Calculations on cobalt arsenide [Pnma] with r²SCAN yield a near-Fermi-level density of states (DOS, window half-width ≈ 0.4 eV) of 0.515 states/eV per atom.

With DFT-LDA, we obtain for Sb substituting for Sn in SnGe2 [P-3m1] (1 in 8) (remark: doubtful) a near-Fermi-level density of states (DOS, window half-width ≈ 0.4 eV) of 0.179 states/eV per atom.

With optB88-vdW, we obtain for the point defect C_{N} (next to 3 Cr and 3 W) in tungsten molybdenum chromium nitride W2MoCrN4 [Cm] (1 in every 12 substituted) a near-Fermi-level density of states (DOS, window half-width ≈ 0.4 eV) of 0.559 states/eV per atom, a near-E_F spin polarization of 11.80 % and a maximum site-projected spin moment of 1.042 μ_B.

With r²SCAN, we obtain for Pt substituting for Pd in sudburyite (PdSb) [P63/mmc] (1 in 16) a near-Fermi-level density of states (DOS, window half-width ≈ 0.4 eV) of 0.431 states/eV per atom.

With RPBE, we obtain for the neutral point defect Ir_{Mo} (next to 4 Cu and 8 Mo) in intermetallic Mo6IrCu [P4/mmm] (supercell of 32 atoms) a near-Fermi-level density of states (DOS, window half-width ≈ 0.4 eV) of 0.843 states/eV per atom.

Calculations on the tantalum niobium carbide Ta2NbC3 [C2/m] with DFT-LDA yield a near-Fermi-level density of states (DOS, window half-width ≈ 0.4 eV) of 0.324 states/eV per atom.

With r²SCAN+D3(BJ), we obtain for the point defect As_{Sn} (site 4 of 6) in SiSn [P3m1] (1 in every 18 substituted) (remark: doubtful) a near-Fermi-level density of states (DOS, window half-width ≈ 0.4 eV) of 0.167 states/eV per atom.

With GGA-PBEsol, we obtain for Al substituting for Si (site 3 of 6) in Si6CGe5 [Cm] (1 in 18) a near-Fermi-level density of states (DOS, window half-width ≈ 0.4 eV) of 0.116 states/eV per atom.

With PBE+D3(BJ), we obtain for ReHfS2Se2 [P-6m2] a near-Fermi-level density of states (DOS, window half-width ≈ 0.4 eV) of 0.419 states/eV per atom.

Calculations on the point defect Si_{Ga} in intermetallic AuGa [Pnma] (25% Si doping) with WC (remark: doubtful: the k-mesh, or the interpolation on it, may be too coarse) yield a near-Fermi-level density of states (DOS, window half-width ≈ 0.4 eV) of 0.266 states/eV per atom.

With r²SCAN, we obtain for the point defect P_{Ge} (next to 1 Ge and 3 Sn) in tin germanide SnGe [P-3m1] (6.25% P doping) a near-Fermi-level density of states (DOS, window half-width ≈ 0.4 eV) of 0.162 states/eV per atom.

With DFT-LDA, we obtain for the neutral point defect Vac_{S} (site 4 of 4) in MoW3S4Te4 [Pm] (supercell of 24 atoms) a near-Fermi-level density of states (DOS, window half-width ≈ 0.4 eV) of 0.367 states/eV per atom.

With TPSS, we obtain for the point defect Si_{As} (site 2 of 3) in tungsten arsenide W2As3 [C2/m] (16.7% Si doping) a near-Fermi-level density of states (DOS, window half-width ≈ 0.4 eV) of 0.415 states/eV per atom.

Calculations on the neutral point defect Vac_{Al} (11-fold site) in intermetallic Pt2Al3 [P-3m1] (-0.8% biaxial strain in the (0001) plane, 30-atom supercell) with GGA-PBEsol yield a near-Fermi-level density of states (DOS, window half-width ≈ 0.4 eV) of 0.258 states/eV per atom.

With GGA-PBE, we obtain for a neutral In-on-Al antisite in InAlPSb [R3m] (28-atom cell) a near-Fermi-level density of states (DOS, window half-width ≈ 0.4 eV) of 0.092 states/eV per atom.

With GGA-PBEsol, we obtain for the neutral point defect C_{Ge} (site 1 of 2) in Si2CGe [P3m1] (supercell of 32 atoms) a near-Fermi-level density of states (DOS, window half-width ≈ 0.4 eV) of 0.195 states/eV per atom.